First-principles data

DFT (r2SCAN) run on O interstitial near the amorphous HfO2/amorphous InGa3Zn2O8 interface, site in a-HfO2 at 0.7 Å from interface no. 1, bound to 2 O in the +2 state and to 2 Hf plus 2 Zn in the -2 state (remark: one site in one model; the glass itself may hold the carrier; includes a wider rearrangement of the stack; not converged with the cell's size; the same calculation in HSE06 missed its lab check) finished: E_t − E_v (+1/0), a-InGa3Zn2O8 = 0.58 eV, E_t − E_v (0/-2), a-InGa3Zn2O8 = 1.00 eV